compound, space group, method, volume [Å³/atom]
Ti3Mn, Immm, r²SCAN+rVV10, 15.0